First-principles data

reaction Ir(C2H4)2(Cp)* → Ir(C2H4)(Cp)* + C2H4* on Ir(211) precovered with 5.5 H per nm², cell cross-section 1.82 nm^2
functional: harmonic transition-state theory on RPBE//rev-vdW-DF2
remark: an adsorbate's ring lies on the surface, and has nearly left its metal; may be too fast, as any rise to the separated fragments isn't counted
log10 k_fwd (s⁻¹) at 200 °C: 9.2
log10 k_fwd (s⁻¹) at 300 °C: 9.8
log10 k_fwd (s⁻¹) at 400 °C: 10.3

*CH2CH(O)CCH + *O → *CHCCH(CH)O + *OH on Rh(100)
functional: harmonic transition-state theory on r2SCAN+rVV10//rev-vdW-DF2
remark: the same calculation in rev-vdW-DF2 missed its lab check on barriers
log10 of the forward rate constant in site⁻¹ s⁻¹ at 200 °C and unit coverages: 1.7
log10 of the forward rate constant in site⁻¹ s⁻¹ at 300 °C and unit coverages: 3.6
log10 of the forward rate constant in site⁻¹ s⁻¹ at 400 °C and unit coverages: 5.0
log10 of the reverse rate constant in s⁻¹ at 300 °C, per site at unit coverages: 3.4

elementary step Mo((CH3)3CN)2(N(CH3)2)2(ads) → Mo(CH3C(CH2)(CH3)N)((CH3)3CN)(N(CH3)2)2(ads) + H(ads) on CH3-precovered Mo(110) (5.7 CH3 nm⁻²), cell cross-section 1.75 nm^2
functional: harmonic transition-state theory on optB88-vdW//rev-vdW-DF2
remark: the same calculation in rev-vdW-DF2 missed its lab check on clean surfaces' barriers; getting through the layer probably has a higher barrier; may be too fast, as any rise to the separated fragments isn't counted
log10 k_fwd (s⁻¹) at 200 °C: -4.0
log10 k_fwd (s⁻¹) at 300 °C: -2.4
log10 k_fwd (s⁻¹) at 400 °C: -1.2
log10 of the probability of reaction per impinging gas molecule at 300 °C, provided the layer does not block it: -11.9

reaction HI* → H* + I* on Ru(0001) precovered with 0.6 cymene per nm², 1.59 nm² cell, cymene: p-cymene
functional: harmonic transition-state theory on rev-vdW-DF2
remark: this method missed its lab check on clean surfaces' barriers; an adsorbed state may be short-lived; the path may rise further; only an estimate, as no saddle converged
log10 k_fwd (s⁻¹) at 200 °C: 10.3
log10 k_fwd (s⁻¹) at 300 °C: 10.7
log10 k_fwd (s⁻¹) at 400 °C: 11.1